Simulation summary

Au$_{2}$PdTi(0 0 1) slab in Pmmn, film thickness 9.9 Å
functional: r2SCAN
surface energy γ: 1.4 J/m²

Au$_{5}$Ta(10-10) slab in P-62m, film thickness 8.5 Å
functional: HSE12s
remark: doubtful: it includes the strain energy of another functional's geometry
surface energy γ: 1.4 J/m²

KBr$_{3}$(0 0 1) slab in P-1, film thickness 21.0 Å
functional: PBEsol
surface energy γ: 0.1 J/m²

Al3PAs2 in P63mc, (10-10) surface, 6.9 Å film
functional: HSE06
surface energy γ: 0.7 J/m²

CuBa$_{2}$N$_{2}$(1 0 0) slab in I4/mmm, film thickness 6.0 Å
functional: SevenNet-l3i5 (machine-learned potential)
surface energy γ: 0.7 J/m²

Al$_{2}$In$_{2}$AsSb$_{3}$(11-20) slab in P3m1, film thickness 4.4 Å
functional: r2SCAN
surface energy γ: 0.4 J/m²

Al$_{2}$GeS(1 1 0) slab in I-42d, film thickness 5.9 Å
functional: PBEsol
surface energy γ: 0.7 J/m²

ZrTiB4 in P6/mmm, (11-20) surface, 6.2 Å film
functional: HSE12s
remark: doubtful: it includes the strain energy of another functional's geometry
surface energy γ: 4.0 J/m²

MoTa$_{3}$N$_{4}$(1 1 0) slab in P2/m, film thickness 12.5 Å
functional: r2SCAN
surface energy γ: 2.3 J/m²

Zn$_{3}$La$_{2}$Mg$_{3}$(11-20) slab in R3m, film thickness 5.0 Å
functional: SG4
remark: doubtful: it includes the strain energy of another functional's geometry
surface energy γ: 1.0 J/m²

HgMgS$_{2}$(1 0 0) slab in Pna2$_{1}$, film thickness 7.1 Å
functional: HSE06
surface energy γ: 0.3 J/m²

WIr2Al8 in Immm, (001) surface, 16.5 Å film
functional: r2SCAN+SOC
remark: doubtful: it includes the strain energy of another functional's geometry
surface energy γ: 2.0 J/m²